First-principles data

## trinickel boride (Ni3B) (#167)
WC results
remark: doubtful
N(E) within ~0.2 eV of EF: 0.459 states/eV per atom

## Cd3ZnS4 (P-43m), +1.5% shear strain between [001] and [110]
PBEsol results
remark: without LO-TO splitting
highest optical phonon frequency at Γ: 298 1/cm

## AsNa3Se3 (#198), under biaxial strain of +2.4% in the (001) plane
PET-MAD-S 1.6 (machine-learned potential) results
strain energy per atom: 2.872 meV/atom
avg. in-plane stress (+ = tension): 0.718 GPa

## TaNb2WO8 (Cmm2)
r²SCAN results
E_form: -2.6 eV/atom

## F2NbTe (#123), under biaxial strain of +3.6% in the (001) plane
r²SCAN results
N(E) within ~0.2 eV of EF: 0.688 states/eV per atom
average band velocity magnitude at EF: 3.976 10⁵ m/s
strain energy per atom: 35.92 meV/atom
avg. in-plane stress (+ = tension): 6.760 GPa

## MoSe4Te4W3 (#156)
rev-vdW-DF2 results
E_form: -0.3 eV/atom

## BaO6SrZr2 (#123)
PET-MAD-S 1.6 (machine-learned potential) results
atomic volume: 15 Å^3/atom

## Cd2AsCl (P3m1)
PBE+D3(BJ) results
atomic volume: 29 Å^3/atom